Computed values

r2SCAN predicts that In4Al2As3Sb3 (P3m1) (remark: without LO-TO splitting) has a highest zone-center phonon frequency of 356 cm⁻¹.
r2SCAN+D3(BJ)-ATM gives monoclinic ScBi2O4F (C2/m) (using the Bi2TlO4F cell parameters) (remark: without LO-TO splitting) a highest zone-center phonon frequency of 505 cm⁻¹.
SevenNet-0 (machine-learned potential) gives rhombohedral Ba-Pd-Cu compound Ba2PdCu (R3m) (remark: without LO-TO splitting) a highest zone-center phonon frequency of 115 cm⁻¹.
PET-OMat-S (machine-learned potential) predicts that CdZn3S2Te2 (R3m) (remark: without LO-TO splitting) has a highest zone-center phonon frequency of 306 cm⁻¹.
MACE-MPA-0 (machine-learned potential) gives Nb2CrFe (Fm-3m) (remark: without LO-TO splitting) a highest zone-center phonon frequency of 250 cm⁻¹.
r2SCAN predicts that tetragonal ordered Ga0.5Al0.5Sb (P-4m2) (remark: without LO-TO splitting) has a highest zone-center phonon frequency of 330 cm⁻¹.
PBEsol predicts that orthorhombic Zr-Au-Cu compound ZrAuCu2 (Pmm2) (remark: without LO-TO splitting) has a highest zone-center phonon frequency of 214 cm⁻¹.
HSE06 gives triclinic Au2BaSiTe3Se (P1) (uniaxial [100] strain of +1.6%, laterally clamped) (remark: without LO-TO splitting) a highest zone-center phonon frequency of 395 cm⁻¹.